First-principles data

formula; symmetry; method; remark; mixing enthalpy with respect to Pmma CuFeCoGe2 and Pmma CuFeCoSn2 [meV atom⁻¹]
CuFeCoSnGe; Pmma; HSE; doubtful: the cell and its end members may not have kept one structure; -98.74